{"formula": "Sn2Cd2As3P", "sg": "C2", "xc": "r2SCAN meta-GGA", "shear modulus G [GPa]": 27, "Young's modulus [GPa]": 70}
{"formula": "ZnNi8Si2", "sg": "C2/m", "xc": "r2SCAN meta-GGA", "total magnetic moment per atom [μB per atom]": 0.00}
{"formula": "Ti2Hf3Sb3", "sg": "P63/mcm", "case": "(11-22) facet", "xc": "r2SCAN meta-GGA", "electron work function [eV]": 3.80}
{"formula": "WO3", "sg": "P21/c", "case": "start: r²SCAN", "experiment": "WO3 (monoclinic, P21/c): band gap = 2.8 eV", "xc": "G0W0 from r2SCAN", "min. Eg^dir (G0W0, r2SCAN start) [eV]": 3.29, "G₀W₀/r²SCAN gap difference Eg(direct) − Eg(fundamental) [eV]": 0.00}
{"formula": "ThSrN2", "sg": "R-3m", "xc": "r2SCAN meta-GGA", "V/N [Å³ per atom]": 18.3}
{"formula": "AlZnGd", "sg": "P63/mmc", "xc": "r2SCAN+rVV10", "site magnetic moment (max.) [μB]": 7.26, "Js [T]": 1.42, "absolute value of the spin polarization at EF [%]": 2, "min(E_non-FM) − EFM [meV per magnetic atom]": 33}
{"formula": "RhHf15Si16", "sg": "Cm", "xc": "r2SCAN meta-GGA", "total magnetic moment per atom [μB per atom]": 0.00}
{"formula": "CdCu2SiSeS3", "sg": "Cm", "case": "(001) facet", "xc": "r2SCAN meta-GGA", "remark": "may be polar", "surface energy γ [J m⁻²]": 1.00}
{"formula": "Bi2Si3O9", "sg": "P63/m", "case": "neutral vacant O site, O-rich", "xc": "r2SCAN meta-GGA", "E_form [eV]": 4.84}
{"formula": "Ag2Cu3", "sg": "P4/m", "xc": "r2SCAN meta-GGA", "heat of formation [eV/atom]": 0.12}
{"formula": "TeSe3O", "sg": "P1", "xc": "DD-r2SCANH with spin-orbit coupling", "DD-r²SCANH direct–fundamental gap difference Eg,dir − Eg [eV]": 0.28}
{"formula": "Sn4In7Cd4CrAs16", "sg": "I-4", "case": "(114) facet", "xc": "r2SCAN+rVV10", "surface energy γ [J m⁻²]": 0.71}